Calculated properties

DFT-PBEsol predicts that a cluster of 6 Al atoms on a MoTe2 monolayer (most stable structure located, not reacted with the substrate) (remark: the same calculation in r2SCAN+rVV10 missed its lab check; the program warned about an electronic state) has an adatom detachment energy (one atom, final state an isolated adatom) of 1.98 eV.